Calculated properties

compound, case, method, remark, "transition-state energy relative to that on the clean surface, both referenced to the gas phase [eV]"
reaction N2H4* → 2 NH2* on Ru(10-15) precovered with 1.8 PhEt per nm², "1.69 nm² cell, PhEt: ethylbenzene", r2SCAN+rVV10//rev-vdW-DF2, the same calculation in rev-vdW-DF2 missed its lab check on clean surfaces' barriers; the clean surface's cell may differ in width, 0.68
RhF6* + Si* → RhF5* + SiF* on Rh(111) (9.9 Si/nm² precoverage), 1.01 nm² of surface per periodic cell, optB88-vdW//rev-vdW-DF2, "the same calculation in rev-vdW-DF2 missed its lab check on clean surfaces' barriers; the surface itself rearranges; only an estimate, as no saddle converged", -1.62